{"formula": "K2Cu(CO3)2", "sg": "#43", "xc": "DFT-r2SCAN", "mean on site force constant (K) [N/m]": 44, "mean on site force constant (Cu) [N/m]": 236, "mean on site force constant (C) [N/m]": 867, "mean on site force constant (O) [N/m]": 385}
{"formula": "Sc3C4", "sg": "P4/mnc", "xc": "DFT-r2SCAN", "mean on site force constant (Sc) [N/m]": 183, "mean on site force constant (C) [N/m]": 346}
{"formula": "Na3Cd2SbO6", "sg": "#12", "xc": "DFT-r2SCAN", "mean on site force constant (Na) [N/m]": 61, "mean on site force constant (Cd) [N/m]": 154, "mean on site force constant (Sb) [N/m]": 528, "mean on site force constant (O) [N/m]": 167}
{"formula": "Cs5As2Br12", "sg": "R-3m", "xc": "r²SCAN+rVV10", "mean on site force constant (Cs) [N/m]": 25, "mean on site force constant (As) [N/m]": 121, "mean on site force constant (Br) [N/m]": 44}